With DFT (PBE), we obtain for tetragonal KNiFeAs₂ (space group I-4m2) a lattice parameter a of 3.803 Å, a unit-cell edge length c of 13.84 Å, a mass density of 5.035 g/cm3, a ⟨d_NN⟩ of 2.551 Å and a shortest interatomic contact of 2.335 Å. Calculations on trigonal Mg₃O₂Se (space group P-3m1) with DFT (PBE) yield a lattice parameter a of 3.308 Å, a unit-cell edge length c of 8.266 Å, a mass density of 3.899 g/cm3, a ⟨d_NN⟩ of 2.306 Å and a shortest interatomic contact of 2.247 Å. With DFT (PBE), we obtain for In5As4Sb (space group R3m) a lattice parameter a of 4.441 Å and a unit-cell edge length c of 54.41 Å. With DFT (PBEsol), we obtain for a Sn_Mo center in hexagonal VMoN₂ (space group P-6m2) (1 in 8) a lattice parameter a of 2.791 Å, a unit-cell edge length c of 11.02 Å, a mean distance between the dopant and its 6 nearest neighbours of 2.298 Å and a relative change in volume per atom of 1.994 %. With DFT (PBE), we obtain for a C_N center (site 2 of 4) in alpha-silicon nitride (space group P31c) (1 in 16) a lattice parameter a of 7.923 Å, a unit-cell edge length c of 5.615 Å, a mean distance between the dopant and its 3 nearest neighbours of 1.825 Å and a relative change in volume per atom of 1.129 %. Calculations on Pb substituting for Sb (next to 3 Se and 3 Te) in Sb2SeTe2 (space group R3m) (1 in 14) with r2SCAN+D3(BJ) yield a lattice parameter a of 4.199 Å, a unit-cell edge length c of 30.16 Å, a mean distance between the dopant and its 6 nearest neighbours of 3.130 Å and a relative change in volume per atom of 0.370 %. Calculations on K2PtCl6-type rubidium hexachlorotitanate with DFT (PBE) yield a lattice parameter a of 10.23 Å. Measurements on Rb2TiCl6 (Fm-3m) find a = 9.94 Å (K2PtCl6 type (J1_1)). With DFT (PBEsol), we obtain for a Si_Al center (site 2 of 5) in trigonal ordered W₀.₅Mo₀.₅Al₅ (space group P312) (1 in 30) a lattice parameter a of 4.869 Å, a unit-cell edge length c of 8.817 Å, a mean distance between the dopant and its 12 nearest neighbours of 2.770 Å and a relative change in volume per atom of -0.503 %. Calculations on trigonal HfZr₂N₃ (space group P-3m1) with DFT (PBEsol) yield a lattice parameter a of 3.201 Å, a unit-cell edge length c of 7.877 Å, a mass density of 9.574 g/cm3, a ⟨d_NN⟩ of 2.251 Å and a shortest interatomic contact of 2.237 Å. Calculations on In substituting for Cd in CdZnSe2 (space group R3m) (1 in 7) with DFT (PBE) yield a lattice parameter a of 4.232 Å, a unit-cell edge length c of 20.90 Å, a mean distance between the dopant and its 4 nearest neighbours of 2.663 Å and a relative change in volume per atom of 1.477 %. With DFT (PBE), we obtain for orthorhombic HfTa₂C₃ (space group Immm) a lattice parameter a of 3.200 Å, a cell length b of 4.531 Å, a unit-cell edge length c of 9.600 Å, a mass density of 13.76 g/cm3, a ⟨d_NN⟩ of 2.251 Å and a shortest interatomic contact of 2.247 Å. Calculations on a N_O center (site 3 of 3) in orthorhombic silica (SiO₂) (space group Ima2) (6.25% N) with DFT (PBEsol) yield a lattice parameter a of 9.955 Å, a cell length b of 8.568 Å, a unit-cell edge length c of 5.115 Å, a mean distance between the dopant and its 2 nearest neighbours of 1.699 Å and a relative change in volume per atom of 0.630 %.